Simulation summary

Calculations on FeNbTe$_{2}$ (P2$_{1}$/c) with r²SCAN+rVV10 yield a mean atoms-in-molecules (AIM) basin volume for Fe of 12.6 Å3, a mean atoms-in-molecules (AIM) basin volume for Nb of 15.4 Å3 and a mean atoms-in-molecules (AIM) basin volume for Te of 33.6 Å3.
Calculations on CuAl(SO4)2 (C2/m) with r2SCAN yield an electron effective mass at 4° from [101] of 0.54 m0, an electron mass parallel to the b-axis of 0.71 m0 and an electron effective mass at 8° from [10$\bar{1}$] of 0.76 m0.